Simulation summary

Q: What does transition-state theory on r2SCAN+rVV10 give for the reaction O-H* + Hf(NO3)4 → O-Hf(NO3)3* + HNO3 at a full inhibitor layer of butanethiol (bound by BuSH + OH* → C4H9S* + H2O; 3.3 per nm²), less one molecule per cell, on non-crystalline HfO2 with 6.7 surface OH groups per square nanometer (1.19 nm² cell, gas at 10 Pa) (remark: not checked against measurements; a higher saddle may lie on the way; an unconfirmed saddle; one patch of a glass that a learned potential made; with estimated vibrations)?
A: The Arrhenius activation energy of the surface reaction starting from the adsorbed state at 250 °C is 0.48 eV, the log10 A (s⁻¹), reaction from the adsorbed state, 250 °C is 13.1, the log10[k(250 °C)/s⁻¹] for the adsorbed precursor state reacting is 8.4 and the log10 of the reactive sticking probability at 250 °C is 0.0.

Q: What does transition-state theory on r2SCAN+rVV10 give for the reaction LaCp3 → C15H14La* + H* (by C-H scission; LaCp3 = tris(cyclopentadienyl)lanthanum) at a full inhibitor layer of butanethiol (bound by BuSH → C4H9S* + ½ H2; 6.1 per nm²) on clean W(110) (1.48 nm² cell, gas at 10 Pa) (remark: not checked against measurements; from a constrained structure, not a true saddle; the inhibitors move aside, over an unknown barrier; with estimated vibrations)?
A: The Arrhenius activation energy of the surface reaction starting from the adsorbed state at 250 °C is 7.09 eV, the log10 A (s⁻¹), reaction from the adsorbed state, 250 °C is 11.0, the log10[k(250 °C)/s⁻¹] for the adsorbed precursor state reacting is -57.2 and the log10 of the reactive sticking probability at 250 °C is -69.9.